Task: estimate the PET-OMat-S (machine-learned potential) result for a neutral Nb vacancy (site 3 of 3) in tetragonal Nb$_7$Ru (space group #139) (32-atom cell, Nb-rich).
Answer: defect formation energy 3.15 eV

Task: estimate the r2SCAN+SOC result for orthorhombic YIrGe (space group #62).
Answer: density of states N(E) averaged over approximately E$_F$ ± 0.4 eV 0.367 states/eV per atom

Task: estimate the DFT-PBEsol result for the (110) surface of NbCrN (space group P4/nmm) (8.5 Å film).
Answer: specific surface energy 2.23 J/m2

Task: estimate the DFT (r2SCAN) result for the (10$\bar{1}$0) face of trigonal Ti$_3$TaNb$_2$Ru$_6$ (space group #164) (11.4 Å film).
Answer: specific surface energy 2.50 J/m2

Q: What does DFT (LDA) give for a neutral Pt vacancy in orthorhombic Y$_5$Co$_2$Pt (space group #69) (32-atom cell, from the pure elements) (remark: doubtful: it includes the strain energy of another functional's geometry)?
A: The defect formation energy is 3.84 eV.

Task: estimate the hybrid DFT (HSE06) result for the (010) face of triclinic Y$_6$CoBr$_{10}$ (space group #2) (8.0 Å film).
Answer: specific surface energy 0.07 J/m2

Task: estimate the BEEF-vdW result for a Pb atom occupying a Sn lattice site in tetragonal ordered Ru$_2$ZnSn$_{0.5}$Ge$_{0.5}$ (space group #123) (1 in 4).
Answer: density of states N(E) averaged over approximately E$_F$ ± 0.4 eV 0.936 states/eV per atom

Task: estimate the DFT-PBEsol result for a thin (11$\bar{2}$0)-oriented layer of LaY$_4$Al$_2$ (about 8 Å thick (on the ordered crystal's own axes)).
Answer: cell parameter a 8.348 angstrom, unit-cell edge length b 9.198 angstrom, mean nearest-neighbour distance 3.064 angstrom and thickness excluding van der Waals radii 5.662 angstrom

Q: What does SOGGA give for a neutral O vacancy (site 4 of 4) in triclinic Mg$_2$CuAs$_2$O$_8$ (space group #2) (26-atom cell)?
A: The calculated maximum gap around the Fermi energy is 1.819 eV and the calculated occupied-unoccupied gap is 0.784 eV.

Task: estimate the hybrid DFT (HSE06) result for a neutral H interstitial in SiGe (space group R3) (48-atom cell, Si-rich) (remark: doubtful: it includes the strain energy of another functional's geometry).
Answer: defect formation energy 1.64 eV

Task: estimate the hybrid DFT (HSE06) result for a Hf atom occupying a Ti lattice site in tetragonal Ti$_2$AlSn (space group #123) (1 in 16).
Answer: density of states N(E) averaged over approximately E$_F$ ± 0.4 eV 0.473 states/eV per atom

Task: estimate the LDA+U result for the (100) face of tetragonal ordered Sr$_{0.5}$Ca$_{0.5}$TiO$_3$ (space group #121) (10.8 Å film).
Answer: E$_{vac}$ − E$_{CBM}$ 3.62 eV

Task: estimate the SOGGA11 result for triclinic Ba$_4$Sn$_2$Bi$_5$ (space group #2).
Answer: density of states N(E) averaged over approximately E$_F$ ± 0.4 eV 0.477 states/eV per atom

Task: estimate the DFT-PBEsol result for monoclinic MgGaVS$_3$Se (space group #8).
Answer: R(589 nm) 23.38 %, 589 nm refractive index 2.867, extinction coefficient at 589 nm 0.112, 193 nm refractive index 1.958 and extinction coefficient at 193 nm 1.565

Q: What does DFT (r2SCAN) give for tetragonal MgAl$_2$GeN$_4$ (space group #121)?
A: The formation energy from the elements is -1.15 eV atom⁻¹.

Task: estimate the LDA+SOC result for a Si atom occupying a C lattice site in orthorhombic Mo$_2$C (dimolybdenum carbide) (space group #60) (25% Si).
Answer: density of states N(E) averaged over approximately E$_F$ ± 0.4 eV 0.648 states/eV per atom